Calculated properties

Mo₃Ru₄Al (Cmmm) was studied in PBEsol, where its frequency of the lowest Γ-point optical mode (negative values denote imaginary frequencies) equals 132.1 cm⁻¹, its EPC constant λ equals 0.511 and its mean free path of electrons at room temperature equals 5.917 nm.
As measured, unstrained C (diamond, Fd-3m) has a thermal conductivity of 2000 W/(m K) (type I). C (Fd-3m) (+4.5% shear strain between [110] and [001]) was studied in PBEsol, where its frequency of the lowest Γ-point optical mode (negative values denote imaginary frequencies) equals 1247 cm⁻¹, its isotropic average of the lattice thermal conductivity tensor at room temperature equals 2227 W m-1 K-1 and its average κ_L at room temperature (isotopically pure) equals 3064 W m-1 K-1.
AsSI (C2/m) (in the SbSI lattice) was studied in rVV10, where its frequency of the lowest Γ-point optical mode (negative values denote imaginary frequencies) equals -88.46 cm⁻¹.
Within vdW-DF-cx, MgAu₂Sn (Fm-3m) is found to have a frequency of the lowest Γ-point optical mode (negative values denote imaginary frequencies) of 67.20 cm⁻¹.
Within r2SCAN, Ga₃Al₂PAs₄ (R3m) (in the In₃Al₂PAs₄ lattice) is found to have a frequency of the lowest Γ-point optical mode (negative values denote imaginary frequencies) of 48.90 cm⁻¹.
Ga₂Al₄AsSb₅ (P3m1) was studied in PET-OMat-S (machine-learned potential), where its frequency of the lowest Γ-point optical mode (negative values denote imaginary frequencies) equals 30.29 cm⁻¹.
Within PBEsol, ZrTi2N3 (R32) is found to have a frequency of the lowest Γ-point optical mode (negative values denote imaginary frequencies) of 173.9 cm⁻¹, a ρ_ab (phonon-limited, 300 K) of 28.75 uOhm cm, a c-axis electron-phonon resistivity at room temperature of 11.04 uOhm cm, an EPC constant λ of 0.363 and a mean free path of electrons at room temperature of 7.688 nm.
CaCdZn3Se5 (Imm2) was studied in r2SCAN, where its frequency of the lowest Γ-point optical mode (negative values denote imaginary frequencies) equals 23.41 cm⁻¹, its mean clamped-ion dielectric constant equals 5.833 and its long-wavelength index of refraction (isotropic average) equals 2.415.
Ag2CdSiS2Se2 (Fmm2) was studied in r2SCAN, where its frequency of the lowest Γ-point optical mode (negative values denote imaginary frequencies) equals 30.79 cm⁻¹, its isotropic average of the lattice thermal conductivity tensor at room temperature equals 0.612 W m-1 K-1 and its average κ_L at room temperature (isotopically pure) equals 0.618 W m-1 K-1.
Within PBEsol, TaNbW₄Mo₂ (P-4m2) is found to have a frequency of the lowest Γ-point optical mode (negative values denote imaginary frequencies) of 126.3 cm⁻¹, a ρ_ab (phonon-limited, 300 K) of 5.471 uOhm cm, a c-axis electron-phonon resistivity at room temperature of 5.328 uOhm cm, an EPC constant λ of 0.240 and a mean free path of electrons at room temperature of 17.55 nm.
Y₂CuPd (Fm-3m) was studied in PET-MAD-S 1.6 (machine-learned potential), where its frequency of the lowest Γ-point optical mode (negative values denote imaginary frequencies) equals 86.00 cm⁻¹.
Au₃CuAg₂ (C2/m) (uniaxial strain ∥ [010]: -1.5%) was studied in EAM (force field), where its frequency of the lowest Γ-point optical mode (negative values denote imaginary frequencies) equals 70.79 cm⁻¹.